[HSE06+D3(BJ)] Ta2CrS5Se [No. 8], 2D form, 1 monolayer (remark: doubtful): work function φ = 5.76 eV